formula  space group  functional  result
BeAl$_2$VO$_6$  Pnma  r2SCAN+U  mass density 4.03 g/cm3; energy relative to competing phases 11 meV per atom
KAu$_2$F$_7$  C2/c  r2SCAN  mass density 5.57 g/cm3; energy relative to competing phases 56 meV per atom; cohesive energy (E$_{coh}$) 2.97 eV atom⁻¹